Calculated properties

Task: estimate the hybrid DFT (HSE06) result for a (100)-oriented surface of Li3TaO4 (trilithium tantalate) (space group #13) (terminated by a half-occupied layer of Li over 2 O, from the bulk band edges).
Answer: CBM depth below vacuum 0.5 eV

Task: estimate the r²SCAN with HSE06 band edges result for Ir vacancy in IrSbAs (space group P21/c) (remark: further charges may be stable).
Answer: (0/1−) thermodynamic transition level above the valence band edge 0.61 eV, (0/1−) thermodynamic transition level below the conduction band edge 0.66 eV, (1−/2−) thermodynamic transition level above the valence band edge 0.97 eV and (1−/2−) thermodynamic transition level below the conduction band edge 0.31 eV

Q: What does r²SCAN with HSE06 band edges give for interstitial O in YBiO4 (space group P2/c) (in equilibrium with the phases into which the crystal would decompose)?
A: The charge-state +2 formation energy (E_F at the VB maximum) is -0.65 eV, the charge-state +1 formation energy (E_F at the VB maximum) is 0.69 eV, the charge-state 0 formation energy (E_F at the VB maximum) is 1.81 eV, the charge-state -1 formation energy (E_F at the VB maximum) is 4.10 eV and the charge-state -2 formation energy (E_F at the VB maximum) is 6.72 eV.

Task: estimate the r²SCAN+rVV10 result for a (20-1)-oriented surface of As3 Ge2 Si1 (space group #12) (terminated by As over As and As).
Answer: cleavage energy 19.7 meV Å⁻² and isotropic surface stress f (tensile positive) 0.4 N/m

Task: estimate the DFT (r2SCAN) result for the (111) surface of rock-salt TaC (space group Fm-3m) (ending in half a plane of Ta over C).
Answer: workfunction 3.9 eV
In the lab, TaC (Fm-3m) shows a work function of 3.8 eV.

Task: estimate the hybrid DFT (HSE06) result for the complex formed by a scandium-for-hafnium substitution and a scandium-for-hafnium substitution (Sc_Hf–Sc_Hf) in o-hafnium(IV) oxide (space group #29) (remark: the host may rearrange around Sc_Hf–Sc_Hf(+1); the host may rearrange around Sc_Hf(+1)).
Answer: binding energy (positive means attraction) for (Sc_Hf–Sc_Hf)• from Sc_Hf× + Sc_Hf• 1.07 eV

Task: estimate the r²SCAN with HSE06 band edges result for a nitrogen-for-arsenic substitution (N_As) in As2 Mg1 (space group #98) (at the defect's most favorable μ limit).
Answer: formation energy (E_F = E_g/2) 2.21 eV

Q: What does r²SCAN+U give for a (100)-oriented surface of NaFe(SO4)F·2H2O (space group #11) (terminated by 2 H over Na)?
A: The isotropic surface stress f (tensile positive) is 0.0 N/m.